Calculated properties

Crystal; Space group; System; Method; Result
BaAs2P; C2/m; -; r2SCAN+rVV10; volume per atom 26.4 Å³/atom
Cu2CdGeTe3Se; Cm; -; r2SCAN+rVV10; net spin moment 0.00 Bohr magnetons per atom
WRu2; Cmcm; (001) surface, slab: large; r2SCAN; *CO adsorption energy ΔE from r2SCAN -2.053 eV
Zr4PdCd; P4/mmm; (110) surface; PBEsol; specific surface energy 1.79 J m⁻²